Calculated properties

At the PBEsol on HSE06 geometries level, the N<sub>O</sub> defect in α-Al<sub>2</sub>O<sub>3</sub> in R-3c, no. 167 (charge 0, spin 1/2, about C2 symmetry, nucleus: O with 4 Al at 1.86 to 1.97 Å, 2.87 Å from the atom with the most spin, mean of 2 alike) shows an isotropic ¹⁷O hyperfine coupling a of -2.17 MHz, an axial ¹⁷O hyperfine coupling b (A∥ = a + 2b) of -2.89 MHz, a quadrupole coupling eQVzz/h of ¹⁷O of 2.24 MHz and a net spin on the atom (in its Voronoi cell) of 0.016 electrons.
At the DFT-r2SCAN level, the N<sub>O</sub>-Sr<sub>Hf</sub> complex in m-HfO<sub>2</sub> (charge +3, at a 3-fold site of O, C1 symmetry, local vibrational mode: the 2nd highest of 2, mainly a stretch of O-N) (remark: its lab check passed, but had no case like this) shows an isotope shift of the harmonic wavenumber (¹⁵N in place of ¹⁴N at the defect's N) of -23.0 cm-1 and an isotope shift of the harmonic wavenumber (¹⁸O in place of ¹⁶O at an O 1.28 Å from the defect's N) of -24.7 cm-1.
According to PBEsol + Boltzmann transport with a constant mean free path, Ti2Sn3 in Cmce (r2SCAN structure, axes a < c < b) (remark: the same calculation in r2SCAN missed its lab check; the mean Hall coefficient's sign depends on the scattering that is assumed; so anisotropic that a polycrystal's value can lie far from the mean) has an ordinary weak-field Hall coefficient at 295 K (negative if electron-like) (field along a) of 10.0 ×10⁻¹⁰ m³/C, an ordinary weak-field Hall coefficient at 295 K (negative if electron-like) (field along b) of 3.62 ×10⁻¹⁰ m³/C, an ordinary weak-field Hall coefficient at 295 K (negative if electron-like) (field along c) of -3.79 ×10⁻¹⁰ m³/C and an ordinary weak-field Hall coefficient at 295 K (negative if electron-like) (averaged over directions) of 3.27 ×10⁻¹⁰ m³/C.
According to DFT-HSE06, wurtzite AlN with 16.7% Sc on the cation sublattice, the Sc atoms occupying only every other basal plane (Al<sub>40</sub>Sc<sub>8</sub>N<sub>48</sub> cell at its equilibrium lattice parameters) has a longitudinal sound speed along c at open circuit of 10.00 km/s.